First-principles data

[r²SCAN+rVV10] uncovered (0001) face of cobalt, band of the antisymmetric Co-O stretch of O bonded to three Co and Mo (one mode per cell) at the reacting site after the step MoOCl4 → MoOCl3* + Cl*, 0.8 nm² surface cell (remark: the product may have lower forms): average length of the stretching bonds = 1.958 angstrom, k_∥ (Cartesian, interatomic, along the bond) = 6.0 eV/Å²
[r²SCAN+rVV10] α-cristobalite SiO2(101) with 4.9 single silanols per nm², band of the N-H stretch of NH bonded to Hf and N (one mode per cell) at the reacting site after the step O-HfCl3* + Me2NNH2 → O-HfCl2(NHNMe2)* + HCl (earlier: HfCl4 binds at O-H and loses Cl as HCl), 1.6 nm² cell (remark: the product may have lower forms): average length of the stretching bonds = 1.014 angstrom, k_∥ (Cartesian, interatomic, along the bond) = 41.3 eV/Å²
[DFT-PBEsol] Ge(100)-(2×1):H,OH (one of each per dimer, OH at the same end of every dimer in a row), band of the Hf-N stretch of N bonded to two C and Hf (mixed with the N-C stretch of CH2 bonded to C and N; the 2nd highest in wavenumber of 3 such; one mode per cell) at the reacting site after the step O-H* + Hf(NEtMe)4 → O-Hf(NEtMe)3* + HNEtMe, 1.3 nm² surface cell (remark: the product may have lower forms): average length of the stretching bonds = 2.049 angstrom
[DFT-PBEsol] hydroxyl-terminated α-Al2O3(0001) (15.3 μ-OH/nm²), band of the Al-O stretch of OH bonded to two Al (one mode per cell) at the reacting site after the step O-H* + RuCp2 → O-Ru(C5H5)* + CpH, 1.4 nm² surface cell (remark: the product may have lower forms): average length of the stretching bonds = 1.835 angstrom
[DFT-PBEsol] uncovered (0001) face of ruthenium, band of the C-H stretch of CH3 bonded to N (the lower in wavenumber of 2 such; 2 modes per cell) at the reacting site before the step NMe2* → NMe* + CH3* (earlier: NMe2 is adsorbed alone), 1.0 nm² surface cell: average length of the stretching bonds = 1.130 angstrom
[rev-vdW-DF2] uncovered (111) face of iridium, band of the Ir-C stretch of CH2 bonded to C and Ir (mixed with the skeletal bend at CH bonded to two C, Ir and Pt; skeletal bend at C bonded to three C and Pt; one mode per cell) at the reacting site after the step Pt(MeCp)Me3 → C9H15Pt* + H* (Pt(MeCp)Me3 dissociates at a C-H bond of the ring's methyl), 1.0 nm² surface cell (remark: the product may have lower forms): average length of the stretching bonds = 2.140 angstrom
[DFT-PBEsol] Si(100)-(2×1), with one H on each dimer atom, band of the symmetric N-C stretch of CH3 bonded to N (2 modes per cell) at the reacting site after the step Si-H* + HfCp(NMe2)3 → Si-Hf(C5H5)(NMe2)2* + HNMe2, 1.2 nm² cell (remark: the product may have lower forms): average length of the stretching bonds = 1.447 angstrom
[DFT-PBEsol] amorphous InGaZnO4 surface with 6.9 OH groups per nm², band of the Hf-O stretch of O bonded to Hf and In (mixed with the In-O stretch of O bonded to Hf and In; one mode per cell) at the reacting site after the step O-H* + O-HfCl3* → (O)2HfCl2* + HCl (earlier: HfCl4 binds at O-H and loses Cl as HCl), 1.2 nm² surface cell (remark: one small patch, and a learned potential made the glass; the product may have lower forms): average length of the stretching bonds = 1.868 angstrom
[r²SCAN+rVV10] hydroxylated monoclinic HfO2(-111), with 2.3 terminal OH and 2.3 bridging OH per nm², band of the symmetric C-H stretch of CH2 bonded to C and Ga (one mode per cell) at the reacting site after the step O-H* + GaEt3 → O-GaEt2* + C2H6, 1.3 nm² cell (remark: the product may have lower forms): average length of the stretching bonds = 1.097 angstrom, k_∥ (Cartesian, interatomic, along the bond) = 29.0 eV/Å²
[DFT-PBEsol] hydroxyl-terminated hexagonal La2O3(0001) with a surface OH density of 10.0 nm⁻², band of the symmetric La-O stretch of OH bonded to Hf and two La (mixed with the skeletal bend at Hf bonded to three Cl and three O; one mode per cell) at the reacting site after the step O-H* + HfCl4 → O-HfCl3* + HCl, 1.2 nm² surface cell (remark: one of several forms of this termination; the product may have lower forms): average length of the stretching bonds = 2.507 angstrom
[r²SCAN+rVV10] β-Si3N4(0001) with 6.0 NH2 and 6.0 NH per nm², band of the less bonded N-H stretch of hydrogen-bonded NH2 bonded to Hf and Si (one mode per cell) at the reacting site before the step N-H* + N-HfCl3* → (N)2HfCl2* + HCl (earlier: HfCl4 binds at N-H and loses Cl as HCl), 1.5 nm² cell: average length of the stretching bonds = 1.017 angstrom, k_∥ (Cartesian, interatomic, along the bond) = 39.4 eV/Å², hydrogen-to-chlorine distance in the hydrogen bond = 2.51 angstrom
[r²SCAN+rVV10] uncovered (111) face of rhodium, band of the symmetric Si-C stretch of CH3 bonded to Si (one mode per cell) at the reacting site after the step SiMe3(NMe2) → SiMe3* + NMe2*, 1.0 nm² surface cell (remark: the product may have lower forms): average length of the stretching bonds = 1.892 angstrom, k_∥ (Cartesian, interatomic, along the bond) = 12.7 eV/Å²
[rev-vdW-DF2] uncovered (110) face of molybdenum, band of the O-C stretch of CH2 bonded to two Mo and O (one mode per cell) at the reacting site after the step OMe* → H2C=O* + H* (earlier: OMe is adsorbed alone), 1.1 nm² surface cell (remark: the product may have lower forms): average length of the stretching bonds = 1.437 angstrom
[r²SCAN+rVV10] a-Si2N2O with NH2, OH and NH surface densities of 1.7, 3.4 and 3.4 nm⁻², band of the Si-O stretch of OH bonded to Si (the higher in wavenumber of 2 such; 3 modes per cell), 1.2 nm² surface cell (remark: one small patch, and a learned potential made the glass): average length of the stretching bonds = 1.626 angstrom, k_∥ (Cartesian, interatomic, along the bond) = 27.3 eV/Å², contrib. of named motion to band = 43 %
[r²SCAN+rVV10] bare m-ZrO2(-111), band of the symmetric Hf-O stretch of O bonded to Hf and two Zr (mixed with the skeletal bend at Zr bonded to seven O; one mode per cell) at the reacting site after the step HfCl3* → HfCl2* + Cl* (earlier: HfCl4 dissociates at its bond to Cl), 1.3 nm² surface cell (remark: the product may have lower forms): average length of the stretching bonds = 2.003 angstrom, k_∥ (Cartesian, interatomic, along the bond) = 12.8 eV/Å², contrib. of named motion to band = 46 %
[DFT-PBEsol] uncovered (111) face of nickel, band of the antisymmetric Mo-O stretch of O bonded to Mo and Ni (one mode per cell) at the reacting site after the step MoO2Cl2 → MoO2Cl* + Cl*, 0.8 nm² surface cell (remark: the product may have lower forms): average length of the stretching bonds = 1.758 angstrom